First-principles data

DFT (PBEsol) run on monoclinic Hf5 N8 Nb1 Zr2 (Pm), O(N) center (site 4 of 8), 6.25% O finished: unit cell dimension a = 6.374 Å, length of lattice vector b = 3.175 Å, unit-cell edge length c = 9.528 Å, ⟨d_NN⟩ (dopant site, 6-fold coordination) = 2.326 Å, relative variation of the volume per atom = 0.064 %